Computed values

1. AuIn [Pm-3m]: DFT (PBEsol) E_form -0.10 eV atom⁻¹ [experimental value: AuIn (phase not stated): formation enthalpy -10.8 kcal/mol (298.15 K)]
2. LiSbZr2O6 [C2/m]: DFT (r2SCAN) (remark: doubtful: it includes the strain energy of another functional's geometry) E_form -2.78 eV atom⁻¹
3. Zn3P2 [Pn-3m]: optB88-vdW (remark: doubtful: it includes the strain energy of another functional's geometry) E_form 0.00 eV atom⁻¹ [experimental value: Zn3P2 (P42/nmc): formation enthalpy -159 kJ/mol (298 K, relative to white phosphorus)]
4. Ag4Rh2HgSi [R3m]: DFT (r2SCAN) (remark: doubtful: it includes the strain energy of another functional's geometry) E_form 0.07 eV atom⁻¹
5. BiGaN2 [P4/mmm]: PET-MAD-S 1.6 (machine-learned potential) E_form 0.67 eV atom⁻¹
6. Fe5Pt2Ni3 [P4/mmm]: DFT (PBEsol) E_form -0.07 eV atom⁻¹
7. Ti2CN [Imm2]: vdW-DF-cx (remark: doubtful: it includes the strain energy of another functional's geometry) E_form -0.94 eV atom⁻¹
8. MnFe3 [Pm-3m]: r²SCAN+rVV10 E_form 0.13 eV atom⁻¹
9. ordered InAs0.5Sb0.5 [P4mm], started as P4mm: DFT (r2SCAN) E_form -0.05 eV atom⁻¹
10. Ge2Sb2Se5 [Cm]: PET-OMat-S (machine-learned potential) E_form -0.22 eV atom⁻¹
11. Ca2RuSnO6 [P4/mmm]: DFT (PBE) E_form -1.83 eV atom⁻¹
12. CaTiCd4Sb4 [P2/m]: MACE-MPA-0 (machine-learned potential) E_form -0.21 eV atom⁻¹